Relaxed structures from a DFT study of As on N's site next to a vacancy of N in GaN (P63mc)

They can include metastable forms and reference structures, such as a clean host or a free molecule. Learned potentials proposed many of the starting structures, and made any amorphous part.

A periodic cell (AsGa78N76, charge -1), relaxed in HSE06:
155
Lattice="11.1438 -2.7574 5.1846 -1.592 -8.2721 10.3692 6.3679 -5.5148 -10.3692" pbc="T T T"
N 7.954 -6.411 -8.44
Ga 6.38 -7.323 -7.763
N 4.76 -4.603 -5.859
N 6.419 -7.306 -5.809
N 9.501 -7.317 -5.806
N 12.694 -7.337 -5.797
Ga 9.536 -9.163 -5.165
Ga 6.393 -9.15 -5.174
Ga 7.96 -6.245 -5.155
Ga 4.829 -6.425 -5.149
Ga 11.083 -6.425 -5.143
N 6.308 -3.607 -3.367
N 6.361 -9.263 -3.238
N 9.568 -9.268 -3.229
N 12.736 -9.189 -3.223
N 15.917 -9.194 -3.24
N 4.928 -6.466 -3.19
N 10.989 -6.466 -3.186
Ga 7.96 -4.7 -3.218
N 3.197 -3.697 -3.237
Ga 4.774 -10.125 -2.602
Ga 7.963 -10.145 -2.6
Ga 11.157 -10.129 -2.589
Ga 14.332 -10.098 -2.577
Ga 15.877 -7.358 -2.618
Ga 12.647 -7.349 -2.584
Ga 4.826 -4.604 -2.609
Ga 6.635 -7.442 -2.51
Ga 9.287 -7.447 -2.506
As 7.961 -4.693 -0.879
N 4.743 -10.145 -0.652
N 6.353 -12.869 -0.648
N 11.192 -10.153 -0.634
N 7.965 -10.127 -0.64
N 14.364 -10.099 -0.619
N 6.309 -7.462 -0.552
N 3.186 -7.352 -0.636
N 12.735 -7.359 -0.632
N 4.688 -4.594 -0.641
N 11.233 -4.6 -0.644
N 3.17 -1.836 -0.647
N 9.613 -7.469 -0.548
Ga 4.737 -11.967 -0.028
Ga 7.961 -11.953 -0.029
Ga 11.168 -11.976 -0.004
Ga 14.343 -11.941 0.002
Ga 6.335 -9.274 0.012
Ga 9.6 -9.279 0.024
Ga 12.761 -9.195 0.009
Ga 4.781 -6.438 0.011
Ga 11.142 -6.445 0.011
Ga 14.329 -6.441 -0.008
Ga 3.13 -3.672 0.005
Ga 1.582 -0.918 -0.013
Ga 7.962 -6.729 0.134
Ga 6.183 -3.582 0.052
N 9.533 -14.706 1.949
N 11.158 -11.959 1.948
N 4.721 -11.935 1.91
N 7.982 -11.933 1.909
N 3.165 -9.182 1.94
N 14.336 -11.949 1.956
N 6.363 -9.21 1.959
N 9.587 -9.215 1.975
N 12.786 -9.204 1.966
N 7.961 -6.49 2.049
N 1.586 -6.427 1.954
N 4.768 -6.424 1.973
N 11.154 -6.44 1.971
N 3.168 -3.659 1.963
N 6.335 -3.659 1.99
N 9.573 -3.677 1.981
Ga 6.355 -12.818 2.491
Ga 9.556 -12.869 2.572
Ga 12.745 -12.87 2.59
Ga 4.756 -10.102 2.566
Ga 7.971 -10.102 2.575
Ga 11.183 -10.126 2.602
Ga 14.416 -10.107 2.597
Ga 6.34 -7.374 2.624
Ga 9.582 -7.378 2.628
Ga 12.752 -7.361 2.594
Ga 3.173 -7.347 2.593
Ga 1.583 -4.588 2.602
Ga 4.749 -4.59 2.619
Ga 7.951 -4.606 2.561
Ga 11.159 -4.609 2.605
Ga 3.157 -1.816 2.609
Ga 6.345 -1.82 2.62
N 6.366 -12.704 4.377
N 14.288 -15.636 4.545
N 9.562 -12.872 4.516
N 12.729 -12.87 4.542
N 1.627 -10.114 4.539
N 4.769 -10.046 4.502
N 7.979 -10.042 4.512
N 3.179 -7.334 4.545
N 1.594 -4.584 4.548
N 7.943 -4.59 4.531
N 11.151 -10.114 4.553
N 12.704 -7.355 4.55
N 6.353 -7.34 4.568
N 9.557 -7.34 4.573
N 4.759 -4.579 4.563
N 11.136 -4.593 4.551
Ga 4.734 -11.886 5.069
Ga 7.995 -11.883 5.074
Ga 12.702 -14.703 5.191
Ga 11.138 -11.954 5.186
Ga 14.319 -11.948 5.174
Ga 3.191 -9.17 5.182
Ga 6.37 -9.182 5.179
Ga 9.567 -9.176 5.194
Ga 12.74 -9.193 5.184
Ga 1.595 -6.418 5.185
Ga 4.766 -6.42 5.196
Ga 7.952 -6.424 5.182
Ga 11.136 -6.423 5.202
Ga 6.357 -3.669 5.19
Ga 9.534 -3.685 5.177
N 8.021 -11.875 7.006
N 12.675 -14.709 7.14
N 11.129 -11.96 7.138
N 3.183 -9.186 7.131
N 6.375 -9.19 7.134
N 9.564 -9.166 7.143
N 1.589 -6.465 7.135
N 4.787 -6.452 7.144
N 7.962 -6.42 7.142
N 11.149 -6.407 7.151
Ga 9.502 -12.876 7.762
Ga 12.721 -12.87 7.772
Ga 1.607 -10.127 7.766
Ga 4.78 -10.116 7.758
Ga 7.968 -10.11 7.761
Ga 11.138 -10.115 7.773
Ga -0.005 -7.368 7.766
Ga 3.189 -7.36 7.769
Ga 6.38 -7.36 7.775
Ga 9.559 -7.332 7.779
N 4.737 -10.052 9.723
N 11.157 -10.104 9.73
N 8.01 -10.05 9.724
N 6.393 -7.366 9.731
N 3.186 -7.342 9.72
N 9.579 -7.312 9.729
Ga 8.149 -11.855 10.414
Ga 11.199 -11.948 10.364
Ga 3.153 -9.162 10.364
Ga 6.373 -9.206 10.366
Ga 9.586 -9.142 10.365
N 11.153 -11.964 12.32
N 6.356 -9.2 12.325
N 9.542 -9.211 12.32
Ga 7.947 -10.112 12.968

A periodic cell (AsGa78N76, charge +1), relaxed in HSE06:
155
Lattice="11.1438 -2.7574 5.1846 -1.592 -8.2721 10.3692 6.3679 -5.5148 -10.3692" pbc="T T T"
N 7.949 -6.437 -8.413
Ga 6.352 -7.362 -7.796
N 6.335 -7.353 -5.849
N 12.751 -7.357 -5.836
N 9.544 -7.347 -5.834
N 4.731 -4.587 -5.819
Ga 7.917 -6.414 -5.256
Ga 11.157 -6.402 -5.292
Ga 6.368 -9.185 -5.19
Ga 4.768 -6.425 -5.178
N 9.551 -9.245 -3.329
N 7.915 -6.41 -3.322
N 11.174 -6.39 -3.345
N 6.374 -9.186 -3.232
N 12.721 -9.181 -3.21
N 15.905 -9.183 -3.227
N 4.772 -6.432 -3.23
N 3.196 -3.676 -3.214
N 6.367 -3.674 -3.233
Ga 9.54 -7.359 -2.925
Ga 12.726 -7.326 -2.808
Ga 4.785 -10.109 -2.591
Ga 7.964 -10.112 -2.602
Ga 11.12 -10.12 -2.601
Ga 14.328 -10.113 -2.599
Ga 15.92 -7.353 -2.587
Ga 6.373 -7.347 -2.597
Ga 4.788 -4.596 -2.586
Ga 7.957 -4.601 -2.597
As 9.691 -7.339 -0.658
N 6.344 -12.894 -0.641
N 7.923 -10.184 -0.645
N 11.175 -10.206 -0.64
N 4.778 -10.108 -0.637
N 14.315 -10.099 -0.639
N 3.165 -7.359 -0.639
N 6.323 -7.346 -0.638
N 4.771 -4.593 -0.633
N 7.927 -4.531 -0.641
N 11.231 -4.54 -0.637
N 3.177 -1.843 -0.632
Ga 7.927 -12.002 -0.004
Ga 11.168 -12.039 0.001
Ga 14.338 -11.97 0.002
Ga 4.773 -11.946 -0.003
Ga 3.187 -9.193 0.002
Ga 6.374 -9.19 0.005
Ga 4.739 -6.434 0.003
Ga 14.297 -6.414 0.015
Ga 3.185 -3.676 0.011
Ga 9.575 -3.706 0.005
Ga 6.346 -3.637 -0.001
Ga 1.581 -0.933 0.004
Ga 9.539 -9.464 0.107
Ga 12.718 -9.341 0.07
Ga 7.784 -6.309 0.095
Ga 11.586 -6.32 0.089
N 7.948 -11.956 1.946
N 9.551 -14.705 1.956
N 11.157 -11.962 1.95
N 4.762 -11.946 1.951
N 14.332 -11.948 1.952
N 9.549 -9.253 2.027
N 3.185 -9.188 1.954
N 6.37 -9.193 1.96
N 12.732 -9.191 1.971
N 1.594 -6.437 1.96
N 4.771 -6.44 1.954
N 7.928 -6.415 2.023
N 11.218 -6.417 2.013
N 3.186 -3.678 1.96
N 6.371 -3.673 1.952
N 9.562 -3.688 1.96
Ga 9.566 -7.356 2.546
Ga 6.355 -12.866 2.579
Ga 9.546 -12.858 2.571
Ga 12.746 -12.878 2.591
Ga 4.774 -10.108 2.593
Ga 7.934 -10.132 2.63
Ga 11.146 -10.14 2.639
Ga 14.344 -10.119 2.604
Ga 3.182 -7.351 2.6
Ga 6.351 -7.363 2.624
Ga 1.581 -4.596 2.572
Ga 4.783 -4.602 2.576
Ga 7.962 -4.576 2.62
Ga 11.161 -4.577 2.616
Ga 3.177 -1.838 2.576
Ga 6.376 -1.838 2.573
Ga 12.771 -7.356 2.652
N 14.331 -15.626 4.541
N 12.737 -12.866 4.544
N 6.347 -12.847 4.525
N 9.548 -12.838 4.516
N 1.609 -10.092 4.548
N 4.774 -10.108 4.546
N 9.552 -7.359 4.519
N 1.578 -4.588 4.517
N 4.792 -4.608 4.526
N 7.948 -10.119 4.571
N 11.147 -10.115 4.57
N 6.365 -7.363 4.569
N 12.743 -7.365 4.581
N 3.188 -7.345 4.55
N 7.959 -4.589 4.57
N 11.135 -4.598 4.561
Ga 3.184 -3.706 5.107
Ga 12.753 -14.698 5.152
Ga 7.949 -11.955 5.19
Ga 11.145 -11.95 5.19
Ga 4.758 -11.938 5.187
Ga 3.2 -9.181 5.191
Ga 6.364 -9.199 5.202
Ga 9.544 -9.19 5.179
Ga 12.732 -9.2 5.204
Ga 1.603 -6.411 5.181
Ga 4.78 -6.439 5.191
Ga 7.965 -6.442 5.174
Ga 11.133 -6.443 5.173
Ga 6.362 -3.683 5.161
Ga 9.551 -3.671 5.191
N 12.742 -14.693 7.137
N 7.964 -11.964 7.146
N 11.15 -11.942 7.137
N 3.188 -9.191 7.141
N 6.371 -9.201 7.15
N 9.547 -9.191 7.135
N 1.595 -6.434 7.134
N 4.782 -6.439 7.143
N 7.958 -6.429 7.136
N 11.133 -6.437 7.124
Ga 9.565 -12.858 7.78
Ga 12.739 -12.845 7.782
Ga 1.598 -10.102 7.784
Ga 4.776 -10.11 7.78
Ga 7.965 -10.121 7.78
Ga 11.142 -10.1 7.773
Ga 3.183 -7.354 7.773
Ga 6.374 -7.363 7.772
Ga 9.549 -7.355 7.772
Ga 0.004 -7.346 7.777
N 4.768 -10.088 9.732
N 7.98 -10.133 9.734
N 11.162 -10.066 9.723
N 3.177 -7.365 9.731
N 6.397 -7.387 9.726
N 9.555 -7.348 9.727
Ga 11.192 -11.873 10.373
Ga 3.174 -9.196 10.369
Ga 6.389 -9.22 10.364
Ga 9.556 -9.187 10.367
N 11.158 -11.937 12.326
N 6.379 -9.198 12.319
N 9.557 -9.187 12.321
Ga 7.972 -10.116 12.953

A periodic cell (AsGa78N76, charge +2, net moment 1 μB), relaxed in HSE06:
155
Lattice="11.1438 -2.7574 5.1846 -1.592 -8.2721 10.3692 6.3679 -5.5148 -10.3692" pbc="T T T"
N 7.953 -6.438 -8.401
Ga 6.356 -7.359 -7.783
N 6.368 -7.352 -5.826
N 9.56 -7.357 -5.823
N 12.73 -7.362 -5.79
N 4.778 -4.604 -5.825
Ga 6.385 -9.176 -5.183
Ga 9.554 -9.193 -5.18
Ga 7.962 -6.458 -5.236
Ga 4.775 -6.441 -5.189
Ga 11.146 -6.435 -5.178
N 6.37 -9.182 -3.225
N 9.549 -9.19 -3.229
N 12.738 -9.203 -3.218
N 15.913 -9.196 -3.229
N 4.784 -6.428 -3.23
N 7.967 -6.445 -3.235
N 11.152 -6.445 -3.229
N 3.193 -3.679 -3.229
N 6.372 -3.659 -3.229
Ga 7.984 -4.586 -2.953
Ga 4.778 -10.093 -2.567
Ga 7.959 -10.11 -2.593
Ga 11.143 -10.109 -2.595
Ga 14.331 -10.125 -2.588
Ga 6.362 -7.351 -2.601
Ga 9.573 -7.362 -2.603
Ga 12.751 -7.366 -2.598
Ga 15.913 -7.359 -2.6
Ga 4.776 -4.598 -2.605
N 6.363 -12.87 -0.616
N 4.773 -10.096 -0.623
N 7.951 -10.096 -0.637
N 11.138 -10.081 -0.645
N 14.344 -10.136 -0.636
N 9.57 -7.355 -0.645
N 12.779 -7.396 -0.647
N 3.199 -7.344 -0.642
N 6.38 -7.323 -0.644
N 11.199 -4.707 -0.641
N 4.784 -4.589 -0.644
N 3.136 -1.843 -0.643
Ga 14.328 -11.968 0.008
Ga 4.762 -11.949 -0.011
Ga 7.938 -11.931 0.006
Ga 11.109 -11.897 -0.006
Ga 3.181 -9.179 0.01
Ga 6.36 -9.196 0.002
Ga 9.55 -9.208 0.001
Ga 12.761 -9.219 -0.004
Ga 11.213 -6.52 0.008
Ga 4.773 -6.429 0.009
Ga 14.338 -6.439 -0.003
Ga 3.14 -3.671 0.004
Ga 1.566 -0.916 0.021
Ga 7.982 -6.567 0.052
Ga 6.144 -3.518 0.102
Ga 9.624 -4.038 0.178
N 9.535 -14.71 1.948
N 4.766 -11.952 1.944
N 11.143 -11.941 1.941
N 6.362 -9.182 1.949
N 9.554 -9.183 1.949
N 12.748 -9.199 1.946
N 4.774 -6.426 1.949
N 14.329 -11.954 1.961
N 7.955 -11.944 1.961
N 3.175 -9.184 1.954
N 1.597 -6.435 1.952
N 7.96 -6.433 1.957
N 11.164 -6.449 1.954
N 3.184 -3.678 1.952
N 6.368 -3.668 1.973
N 9.559 -3.75 2.055
Ga 6.353 -12.869 2.57
Ga 9.561 -12.867 2.567
Ga 12.731 -12.833 2.632
Ga 4.76 -10.113 2.562
Ga 7.959 -10.099 2.573
Ga 11.155 -10.109 2.578
Ga 14.334 -10.114 2.589
Ga 3.181 -7.353 2.593
Ga 6.349 -7.35 2.589
Ga 9.574 -7.351 2.594
Ga 12.753 -7.371 2.594
Ga 1.589 -4.602 2.597
Ga 4.752 -4.608 2.616
Ga 7.94 -4.614 2.649
Ga 3.174 -1.841 2.595
Ga 11.185 -4.631 2.654
Ga 6.338 -1.817 2.655
N 14.32 -15.63 4.532
N 6.357 -12.874 4.54
N 9.586 -12.886 4.51
N 1.594 -10.119 4.547
N 4.758 -10.112 4.511
N 7.965 -10.097 4.531
N 11.165 -10.118 4.522
N 3.214 -7.354 4.542
N 12.732 -7.364 4.544
N 6.374 -7.331 4.522
N 9.556 -7.332 4.527
N 12.74 -12.856 4.57
N 1.601 -4.594 4.551
N 4.776 -4.593 4.553
N 7.944 -4.603 4.573
N 11.139 -4.606 4.582
Ga 7.995 -11.969 5.048
Ga 4.756 -11.933 5.129
Ga 6.334 -9.169 5.102
Ga 9.593 -9.171 5.113
Ga 12.739 -14.702 5.186
Ga 11.147 -11.944 5.189
Ga 3.178 -9.187 5.175
Ga 12.744 -9.199 5.186
Ga 1.644 -6.432 5.188
Ga 4.787 -6.431 5.189
Ga 7.963 -6.443 5.197
Ga 11.144 -6.442 5.202
Ga 6.361 -3.683 5.211
Ga 9.541 -3.676 5.188
N 8.002 -11.995 7.003
N 6.319 -9.163 7.035
N 9.598 -9.172 7.049
N 12.737 -14.705 7.137
N 11.137 -11.948 7.145
N 3.173 -9.187 7.132
N 7.963 -6.452 7.147
N 1.592 -6.431 7.142
N 4.773 -6.429 7.138
N 11.145 -6.44 7.148
Ga 7.962 -10.099 7.408
Ga 9.566 -12.886 7.768
Ga 12.734 -12.869 7.776
Ga 1.589 -10.111 7.771
Ga 4.773 -10.076 7.756
Ga 11.147 -10.108 7.771
Ga 0.019 -7.363 7.81
Ga 6.361 -7.353 7.768
Ga 9.556 -7.367 7.776
Ga 3.182 -7.345 7.772
As 7.852 -10.238 9.678
N 4.655 -10.065 9.721
N 11.217 -10.12 9.73
N 3.159 -7.326 9.73
N 6.319 -7.292 9.727
N 9.576 -7.345 9.737
Ga 11.16 -11.954 10.379
Ga 3.073 -9.143 10.37
Ga 9.747 -9.125 10.467
Ga 6.111 -9.036 10.494
N 11.136 -11.951 12.33
N 6.317 -9.163 12.404
N 9.58 -9.181 12.387
Ga 7.951 -10.108 12.942

A periodic cell (AsGa78N76, charge +3), relaxed in HSE06:
155
Lattice="11.1438 -2.7574 5.1846 -1.592 -8.2721 10.3692 6.3679 -5.5148 -10.3692" pbc="T T T"
N 7.959 -6.447 -8.409
Ga 6.348 -7.361 -7.812
N 6.342 -7.361 -5.869
N 9.58 -7.369 -5.852
N 4.738 -4.612 -5.868
N 12.732 -7.347 -5.807
Ga 7.958 -6.524 -5.302
Ga 6.385 -9.178 -5.189
Ga 4.768 -6.439 -5.204
Ga 11.141 -6.448 -5.194
N 7.934 -6.571 -3.368
N 6.231 -3.628 -3.368
N 15.904 -9.201 -3.254
N 6.364 -9.223 -3.238
N 9.556 -9.197 -3.232
N 12.735 -9.207 -3.246
N 4.776 -6.432 -3.243
N 11.12 -6.429 -3.228
N 3.143 -3.664 -3.245
Ga 7.617 -4.79 -2.982
Ga 4.771 -10.11 -2.578
Ga 7.965 -10.116 -2.585
Ga 11.143 -10.115 -2.596
Ga 14.326 -10.118 -2.595
Ga 6.321 -7.417 -2.6
Ga 9.537 -7.378 -2.584
Ga 12.757 -7.405 -2.59
Ga 15.89 -7.371 -2.625
Ga 4.689 -4.6 -2.601
As 8.096 -4.518 -0.808
N 6.338 -7.407 -0.654
N 4.709 -4.587 -0.654
N 6.366 -12.864 -0.602
N 4.756 -10.126 -0.633
N 7.959 -10.115 -0.623
N 11.171 -10.136 -0.648
N 14.326 -10.114 -0.646
N 9.597 -7.429 -0.643
N 12.728 -7.356 -0.645
N 3.184 -7.347 -0.645
N 11.3 -4.594 -0.579
N 3.178 -1.837 -0.629
Ga 4.76 -11.952 0.004
Ga 11.16 -11.955 -0.005
Ga 7.952 -11.941 0.016
Ga 14.333 -11.942 0.004
Ga 9.588 -9.25 -0.005
Ga 6.342 -9.228 -0.008
Ga 12.742 -9.2 -0.001
Ga 11.144 -6.469 0.045
Ga 4.775 -6.429 -0.003
Ga 14.315 -6.435 -0.009
Ga 3.129 -3.678 0.002
Ga 1.587 -0.923 0.001
Ga 7.971 -6.673 0.055
Ga 6.167 -3.548 0.055
N 9.558 -14.711 1.947
N 3.195 -9.173 1.939
N 6.366 -9.179 1.943
N 12.735 -9.191 1.95
N 4.78 -6.427 1.948
N 3.182 -3.684 1.948
N 4.754 -11.943 1.964
N 7.957 -11.947 2.023
N 11.161 -11.947 1.95
N 14.333 -11.949 1.954
N 9.571 -9.19 1.951
N 7.961 -6.462 1.975
N 1.591 -6.434 1.955
N 11.133 -6.429 1.973
N 6.349 -3.662 1.975
N 9.611 -3.645 2.01
Ga 6.322 -12.891 2.529
Ga 9.6 -12.889 2.538
Ga 7.965 -10.054 2.535
Ga 12.749 -12.861 2.601
Ga 4.78 -10.091 2.568
Ga 11.157 -10.112 2.594
Ga 14.321 -10.111 2.589
Ga 9.56 -7.358 2.616
Ga 12.719 -7.36 2.596
Ga 3.19 -7.339 2.591
Ga 6.352 -7.346 2.608
Ga 1.599 -4.596 2.596
Ga 4.766 -4.601 2.606
Ga 7.972 -4.591 2.551
Ga 11.181 -4.6 2.634
Ga 3.197 -1.854 2.568
Ga 6.371 -1.831 2.618
N 9.57 -12.878 4.545
N 1.65 -10.109 4.541
N 4.792 -10.08 4.515
N 7.966 -10.089 4.541
N 12.709 -7.362 4.541
N 3.195 -7.343 4.544
N 1.602 -4.585 4.546
N 7.96 -4.6 4.512
N 14.317 -15.621 4.572
N 6.334 -12.883 4.578
N 12.731 -12.862 4.552
N 11.143 -10.114 4.552
N 6.369 -7.358 4.557
N 9.545 -7.362 4.56
N 4.782 -4.601 4.55
N 11.147 -4.601 4.567
Ga 7.957 -11.949 4.68
Ga 4.686 -11.907 5.067
Ga 12.728 -14.698 5.187
Ga 11.158 -11.937 5.177
Ga 14.326 -11.937 5.173
Ga 3.215 -9.168 5.19
Ga 6.367 -9.185 5.174
Ga 9.572 -9.188 5.179
Ga 12.741 -9.191 5.185
Ga 1.626 -6.412 5.198
Ga 4.78 -6.432 5.185
Ga 7.958 -6.428 5.173
Ga 11.137 -6.44 5.181
Ga 3.197 -3.688 5.184
Ga 6.375 -3.685 5.166
Ga 9.541 -3.684 5.166
N 12.711 -14.695 7.139
N 11.153 -11.933 7.14
N 3.19 -9.181 7.141
N 6.368 -9.214 7.141
N 9.57 -9.2 7.14
N 1.598 -6.431 7.149
N 4.768 -6.438 7.138
N 7.959 -6.446 7.134
N 11.156 -6.44 7.126
Ga 12.805 -12.867 7.78
Ga 1.605 -10.109 7.792
Ga 4.755 -10.109 7.787
Ga 11.171 -10.097 7.813
Ga 0.017 -7.341 7.812
Ga 3.179 -7.346 7.79
Ga 6.347 -7.309 7.784
Ga 9.578 -7.299 7.778
Ga 9.893 -13.053 7.939
Ga 7.973 -9.733 7.942
N 4.74 -10.032 9.728
N 6.381 -7.362 9.729
N 3.172 -7.322 9.748
N 9.572 -7.316 9.723
N 11.173 -10.094 9.754
N 8.04 -9.987 9.792
Ga 11.278 -11.913 10.429
Ga 6.347 -9.176 10.42
Ga 3.149 -9.147 10.365
Ga 9.647 -9.1 10.429
Ga 8.287 -11.766 10.495
N 11.168 -11.933 12.357
N 6.371 -9.191 12.35
N 9.57 -9.187 12.357
Ga 7.971 -10.082 13.006

A periodic cell (AsGa78N76, charge +2, net moment 1 μB), relaxed in HSE06:
155
Lattice="11.1438 -2.7574 5.1846 -1.592 -8.2721 10.3692 6.3679 -5.5148 -10.3692" pbc="T T T"
N 7.959 -6.44 -8.412
Ga 6.351 -7.358 -7.811
N 6.346 -7.36 -5.867
N 9.576 -7.369 -5.853
N 4.743 -4.611 -5.865
N 12.731 -7.345 -5.807
Ga 7.956 -6.51 -5.289
Ga 6.382 -9.177 -5.19
Ga 4.771 -6.437 -5.201
Ga 11.138 -6.444 -5.192
N 7.956 -6.513 -3.356
N 6.294 -3.638 -3.356
N 15.906 -9.2 -3.255
N 6.371 -9.197 -3.239
N 9.557 -9.197 -3.235
N 12.734 -9.199 -3.243
N 4.781 -6.43 -3.243
N 11.126 -6.431 -3.228
N 3.171 -3.67 -3.242
Ga 7.864 -4.649 -3.029
Ga 4.779 -10.1 -2.587
Ga 7.963 -10.11 -2.592
Ga 11.145 -10.115 -2.596
Ga 14.325 -10.115 -2.597
Ga 6.354 -7.369 -2.605
Ga 9.536 -7.371 -2.592
Ga 12.749 -7.385 -2.589
Ga 15.899 -7.368 -2.624
Ga 4.749 -4.597 -2.607
As 8.046 -4.546 -0.77
N 6.336 -7.414 -0.653
N 4.703 -4.587 -0.654
N 6.362 -12.866 -0.622
N 4.756 -10.129 -0.638
N 7.958 -10.114 -0.635
N 11.17 -10.138 -0.646
N 14.328 -10.112 -0.646
N 9.597 -7.435 -0.644
N 12.731 -7.356 -0.642
N 3.185 -7.348 -0.645
N 11.273 -4.589 -0.607
N 3.176 -1.833 -0.634
Ga 4.764 -11.955 0.003
Ga 11.155 -11.96 -0.002
Ga 7.95 -11.942 0.001
Ga 14.332 -11.942 0.002
Ga 9.584 -9.254 -0.002
Ga 6.343 -9.234 -0.008
Ga 12.742 -9.198 -0.003
Ga 11.143 -6.458 0.026
Ga 4.778 -6.429 -0.005
Ga 14.32 -6.436 -0.008
Ga 3.127 -3.676 -0.005
Ga 1.587 -0.919 0.001
Ga 7.969 -6.689 0.065
Ga 6.152 -3.542 0.065
N 3.187 -9.179 1.938
N 6.37 -9.19 1.947
N 12.738 -9.192 1.949
N 4.781 -6.431 1.949
N 3.179 -3.683 1.945
N 9.553 -14.7 1.951
N 11.15 -11.952 1.955
N 4.763 -11.947 1.959
N 7.956 -11.948 1.974
N 14.332 -11.946 1.953
N 9.563 -9.2 1.956
N 7.962 -6.469 1.987
N 1.592 -6.433 1.951
N 11.139 -6.431 1.964
N 6.341 -3.656 1.987
N 9.61 -3.645 2.023
Ga 6.35 -12.876 2.547
Ga 9.565 -12.87 2.565
Ga 12.744 -12.862 2.594
Ga 4.776 -10.097 2.567
Ga 7.962 -10.093 2.562
Ga 11.156 -10.114 2.592
Ga 14.33 -10.107 2.587
Ga 6.354 -7.358 2.61
Ga 9.564 -7.365 2.614
Ga 12.733 -7.358 2.588
Ga 3.189 -7.344 2.587
Ga 1.594 -4.595 2.593
Ga 4.761 -4.602 2.608
Ga 7.968 -4.592 2.552
Ga 11.18 -4.603 2.631
Ga 3.194 -1.85 2.568
Ga 6.367 -1.821 2.616
N 12.73 -12.863 4.547
N 1.642 -10.111 4.538
N 4.788 -10.085 4.514
N 11.144 -10.114 4.548
N 12.706 -7.361 4.536
N 3.193 -7.344 4.54
N 1.599 -4.586 4.543
N 7.957 -4.6 4.515
N 14.317 -15.62 4.569
N 6.339 -12.882 4.552
N 9.554 -12.871 4.554
N 7.963 -10.106 4.552
N 6.367 -7.361 4.558
N 9.545 -7.363 4.559
N 4.779 -4.602 4.553
N 11.147 -4.603 4.567
Ga 7.951 -11.953 4.964
Ga 4.7 -11.916 5.08
Ga 12.729 -14.697 5.188
Ga 11.153 -11.941 5.175
Ga 14.325 -11.94 5.171
Ga 3.209 -9.173 5.183
Ga 6.366 -9.19 5.177
Ga 9.567 -9.192 5.178
Ga 12.74 -9.192 5.18
Ga 1.619 -6.415 5.191
Ga 4.779 -6.434 5.187
Ga 7.956 -6.43 5.174
Ga 11.134 -6.442 5.183
Ga 3.194 -3.685 5.183
Ga 6.373 -3.682 5.169
Ga 9.541 -3.683 5.165
N 12.717 -14.698 7.137
N 11.147 -11.936 7.135
N 3.19 -9.182 7.135
N 6.368 -9.209 7.141
N 9.565 -9.201 7.137
N 1.597 -6.43 7.141
N 4.774 -6.44 7.138
N 7.958 -6.442 7.133
N 11.148 -6.442 7.129
Ga 12.779 -12.869 7.777
Ga 1.606 -10.11 7.784
Ga 4.759 -10.114 7.778
Ga 11.166 -10.1 7.798
Ga 0.012 -7.344 7.795
Ga 3.181 -7.347 7.781
Ga 6.357 -7.326 7.784
Ga 9.564 -7.318 7.777
Ga 9.761 -12.98 7.875
Ga 7.969 -9.882 7.876
N 11.17 -10.097 9.743
N 4.733 -10.03 9.725
N 6.379 -7.362 9.732
N 3.172 -7.321 9.734
N 9.569 -7.318 9.722
N 8.032 -10.012 9.763
Ga 11.254 -11.923 10.404
Ga 6.355 -9.184 10.399
Ga 3.147 -9.14 10.367
Ga 9.628 -9.114 10.404
Ga 8.249 -11.788 10.495
N 11.165 -11.94 12.341
N 6.372 -9.193 12.339
N 9.567 -9.18 12.34
Ga 7.972 -10.078 13.002
